GLLB-SC gives Ba3SeTe2 (P-6m2, #187) a hole conductivity effective mass (directional harmonic mean) of 0.526 m_0. HSE06@PBE predicts that ordered Rb0.5Li0.5TaO3 (Amm2, #38) (-3% biaxial strain in the (001) plane) has a theoretical band-gap energy of 4.40 eV. LDA gives MgCdZn2O4 (P3m1) (P3m1 order with 30% unlike pairs) a volume per atom of 12.6 Å³/atom. GGA-PBEsol predicts that In2Ga3AlN6 (Cm, #8) (+0.75% biaxial strain in the (100) plane) has a longest In–X distance (X = first-shell neighbor) of 2.180 angstrom and a strain perpendicular to the (100) plane of -0.371 %. GGA-PBEsol gives W2SeTe3 (P3m1) (remark: doubtful: it includes the strain energy of another functional's geometry) a ΔH_f of -0.20 eV/atom. SevenNet-0 (machine-learned potential) predicts that Cr2Zr2C3Si (P3m1, #156) has a frequency of the lowest Γ-point optical mode (negative values denote imaginary frequencies) of 60.64 cm⁻¹. PET-OMat-S (machine-learned potential) gives Ba2SrIrO6 (Fm-3m) (-3% uniaxial strain along [001], other dimensions held) (remark: not the ground state) a strain energy E_s of 10.89 meV per atom and a longitudinal stress in uniaxial tension (+) or compression (−) of -7.567 GPa. GGA-PBE predicts that V6Ga2Si3 (Ibam, #72) has an a of 7.573 angstrom, a lattice parameter b of 16.25 angstrom and a unit cell dimension c of 4.875 angstrom.